Calculated properties

## orthorhombic inverse perovskite Sr3SiO, (001)-oriented surface, 14.1 Å thick
AM05 results
remark: doubtful: it includes the strain energy of another functional's geometry
surface energy per unit area: 0.75 J m-2

## Zn2Ba in Imma, no. 74
OFR2 results
remark: doubtful: it includes the strain energy of another functional's geometry
formation energy per atom: -0.20 eV/atom

## SnInRu2 in P4/mmm, no. 123
PBEsol results
density of states within about 0.4 eV of the Fermi energy: 0.589 states/eV per atom

## TiIrCuAl in F-43m, (110) surface, 6.4 Å film
vdW-DF-cx results
density of states within about 0.2 eV of the Fermi energy: 0.776 states/eV per atom

## InKP in C2/m, no. 12, V_In (q = 0), vs. pure elements, 36 atoms/cell
r2SCAN+D4 results
remark: doubtful: it includes the strain energy of another functional's geometry
E_f: 2.78 eV

## AuMoZr2 in P4/mmm, no. 123, (110)-oriented surface, 4.8 Å thick
optB88-vdW results
work function φ: 4.21 eV

## FeLa2LiO6 in R-3, no. 148, Pt_Li, substituted fraction x = 1/4
PBEsol results
remark: not the ground state
ΔE_sub: 3.69 eV

## MgScInS4 in Imma, Se substituting for S (next to 1 In, 2 Mg and 1 Sc), 1 in 16
LDA results
calculated widest DOS gap near the Fermi level EF: 0.439 eV
calculated energy gap between occupied and unoccupied states: 0.439 eV